Simulation summary

Compound & Space group & System & Functional & Calculated band gap [eV] \\
\hline
Ba$_{6}$Pd & P2$_{1}$/m, monoclinic & - & DFT (r2SCAN) & 0.0 \\
RbRh3Pb2 & P6/mmm & - & DFT (r2SCAN) & 0.0 \\
AuClF & I$\bar{4}$2d, tetragonal & - & hybrid DFT (HSE06) & 2.4 \\
RaCa5Bi4 & P-3m1 & - & r2SCAN+rVV10 & 1.3 \\
CaMnPd2O6 & C2/m & - & r2SCAN+U & 0.0 \\
K2PdBr5 & P4/mmm & - & HSEsol & 0.9 \\
ordered AsSe$_{0.5}$S$_{0.5}$ & Pc, monoclinic & - & HSE06 with spin-orbit coupling & 1.2 \\
LaAsTe & Pnma & - & r2SCAN+rVV10 & 0.2 \\
FeO$_{2}$H & R$\bar{3}$m, rhombohedral & - & DFT (r2SCAN) & 1.4 \\
CsMgTaO$_{4}$ & I$\bar{4}$, tetragonal & - & hybrid DFT (HSE06) & 5.7 \\
tetragonal CsAuCl3 perovskite & I4/mmm & start: r²SCAN & GW (G0W0 from r2SCAN) & 1.1 \\
CsSnF$_{3}$ & Pnma, orthorhombic & - & hybrid DFT (HSE06) & 4.7 \\